Q: What does r²SCAN-D4//ωB97X-D3(BJ) give for gaseous AlOI (name: iodooxoaluminium) (remark: not checked against measurements)?
A: The vertical ionisation energy (VIE) is 9.72 eV, the adiabatic ionisation energy is 9.51 eV, the vertical first electron affinity is 1.04 eV, the adiabatic electron affinity (AEA) is 1.94 eV and the vertical detachment energy (VDE) of the anion is 2.65 eV.

Q: What does PBE0-D3(BJ)//ωB97X-D3(BJ) give for gaseous SeO2Cl (name: chlorodioxoselenium) (remark: not checked against measurements)?
A: The vertical ionisation energy (VIE) is 11.27 eV, the adiabatic ionization potential with rearrangement of the cation is 9.84 eV, the vertical first electron affinity is 3.81 eV and the vertical detachment energy (VDE) of the anion is 4.69 eV.

Q: What does CCSD(T)//ωB97X-D3(BJ) give for gaseous Ir(SiH3)(CO) (name: carbonyl(silyl)iridium) (remark: not checked against measurements)?
A: The vertical ionisation energy (VIE) is 8.43 eV, the adiabatic ionization potential with rearrangement of the cation is 7.75 eV, the vertical first electron affinity is 1.27 eV and the vertical detachment energy (VDE) of the anion is 3.29 eV.

Q: What does CCSD(T)//ωB97X-D3(BJ) give for gaseous Si(SiH3)F3 (name: trifluoro(silyl)silane)?
A: The vertical ionisation energy (VIE) is 11.91 eV and the adiabatic ionisation energy is 10.59 eV.

Task: estimate the CCSD(T)//ωB97X-D3(BJ) result for gaseous SiHFClBr (name: bromochlorofluorosilane).
Answer: vertical ionisation energy (VIE) 11.49 eV and adiabatic ionisation energy 11.06 eV

Q: What does PBE0-D3(BJ)//ωB97X-D3(BJ) give for gaseous GaH(NH2)2 (name: diamidohydridogallium)?
A: The vertical ionisation energy (VIE) is 8.82 eV.

Task: estimate the B2GP-PLYP-D3(BJ)//ωB97X-D3(BJ) result for gaseous SiH2(NEt2) (name: (diethylamido)dihydridosilicon) (remark: not checked against measurements).
Answer: vertical ionisation energy (VIE) 6.79 eV, adiabatic ionisation energy 6.04 eV, vertical first electron affinity 0.25 eV, adiabatic electron affinity (AEA) 0.98 eV and vertical detachment energy (VDE) of the anion 1.82 eV

Q: What does ωB97M-V//ωB97X-D3(BJ) give for gaseous RuO2I (name: iododioxoruthenium) (remark: not checked against measurements)?
A: The vertical ionisation energy (VIE) is 9.86 eV and the adiabatic electron affinity (AEA) is 3.61 eV.

Q: What does r²SCAN-D4//ωB97X-D3(BJ) give for gaseous V(NMe2) (name: (dimethylamido)vanadium) (remark: not checked against measurements)?
A: The vertical ionisation energy (VIE) is 6.31 eV, the adiabatic ionisation energy is 6.18 eV, the vertical first electron affinity is 0.33 eV, the adiabatic electron affinity (AEA) is 0.37 eV and the vertical detachment energy (VDE) of the anion is 0.39 eV.

Q: What does B2GP-PLYP-D3(BJ)//ωB97X-D3(BJ) give for gaseous Ti(SiMe3)Cl3 (name: trichloro(trimethylsilyl)titanium) (remark: not checked against measurements)?
A: The vertical ionisation energy (VIE) is 8.66 eV, the adiabatic ionization potential with rearrangement of the cation is 7.01 eV, the vertical first electron affinity is 1.54 eV, the adiabatic electron affinity (AEA) is 2.14 eV and the vertical detachment energy (VDE) of the anion is 2.55 eV.

Task: estimate the PBE0-D3(BJ)//ωB97X-D3(BJ) result for gaseous GaH2Cl (name: chlorodihydridogallium).
Answer: vertical ionisation energy (VIE) 10.76 eV

Q: What does PBE0-D3(BJ)//ωB97X-D3(BJ) give for gaseous AlCl3(PMe3) (name: trichloro(trimethylphosphine)aluminium) (remark: not checked against measurements)?
A: The vertical ionisation energy (VIE) is 9.69 eV and the adiabatic ionisation energy is 8.96 eV.

Q: What does CCSD(T)//ωB97X-D3(BJ) give for gaseous GeH2(OH)2 (name: dihydroxygermane) (remark: not checked against measurements)?
A: The vertical ionisation energy (VIE) is 11.55 eV and the adiabatic ionisation energy is 10.78 eV.

Q: What does PBE0-D3(BJ)//ωB97X-D3(BJ) give for gaseous V(SH) (name: (sulfanyl)vanadium) (remark: not checked against measurements)?
A: The vertical ionisation energy (VIE) is 7.14 eV, the adiabatic ionisation energy is 7.10 eV and the adiabatic electron affinity (AEA) is 0.77 eV.

Q: What does CCSD(T)//ωB97X-D3(BJ) give for gaseous Ni(PF3) (name: (trifluorophosphine)nickel) (remark: not checked against measurements; a large triples correction)?
A: The vertical ionisation energy (VIE) is 8.19 eV and the adiabatic ionisation energy is 7.63 eV.

Q: What does CCSD(T)//ωB97X-D3(BJ) give for gaseous IrMeF (name: fluoro(methyl)iridium) (remark: not checked against measurements; a ground state's spin is unsure)?
A: The vertical ionisation energy (VIE) is 9.18 eV, the adiabatic ionization potential with rearrangement of the cation is 8.41 eV, the vertical first electron affinity is 1.77 eV and the VDE (rearranged anion) is 2.70 eV.